DFT results

orthorhombic YNiIr in No. 28, superlattice with 2/2 periodicity by PBEsol => mean separation ⟨d⟩ between nickel and its 6 closest neighbors 2.556 Å